crystal, space group, theory, lowest zone-center optical phonon frequency (negative if imaginary) [1/cm], "orientationally averaged electronic relative permittivity εr,∞", direction-averaged n(0)
Al3PAs2, I-4m2, GGA-PBE, 92.47, 9.064, 3.011